r2SCAN+rVV10 with HSE06 band edges predicts that a cadmium-on-barium antisite defect (Cd$_\text{Ba}$) in CaAl2Si2-type Cd$_2$BaAs$_2$ (under the most favorable growth conditions for the defect) has a formation energy with Fermi level at valence band top (charge 0) of 0.51 eV.
DFT (r2SCAN) predicts that a (110)-oriented surface of Ga$_2$SiSe (space group I$\bar{4}$2d) (terminated by Ga over SiSe, from the bulk band edges) has an electron affinity of 3.84 eV.
r2SCAN with HSE06 band edges gives a tin-on-strontium antisite defect (Sn$_\text{Sr}$) in tetragonal strontium tin oxide (remark: further charges may be stable) a zero phonon line (hole capture at charge 0) of 2.06 eV, a relaxation energy (hole capture at charge 0) of 1.09 eV, a mean phonon energy (hole capture at charge 0) of 42 meV, a lower bound on the Huang Rhys factor (hole capture at charge 0) of 26.2, a classical barrier to nonradiative capture (hole capture at charge 0) of 0.22 eV and an emission peak if radiative (hole capture at charge 0) of 0.98 eV.
DFT (r2SCAN) gives a (110)-oriented surface of platinum digermanide (space group Pnnm) (terminated by Ge over Ge and 2 Pt) a work function of 4.44 eV.
DFT (r2SCAN) predicts that a neutral copper vacancy (V$_\text{Cu}$) in C15 Cu$_2$Mg (copper chemical potential at its upper limit) has a unrelaxed formation energy of 1.24 eV and a change of net moment of 0.0 μB.
DFT (r2SCAN) gives Ba3SrRu2O9 (space group C2/c) a volume of 15.6 Å³ per atom.
DFT (r2SCAN) predicts that a (100)-oriented surface of C1b AuMnSb (terminated by half a layer of Au over MnSb) has a moment within spheres of topmost atoms (Mn) of 4.25 μB.
DFT (r2SCAN) gives In as a dilute alloying solute in hexagonal molybdenum monophosphide (remark: it replaces P; with a chemical potential of -1.42 eV for the replaced atom) a heat of solution from its element of 2.15 eV.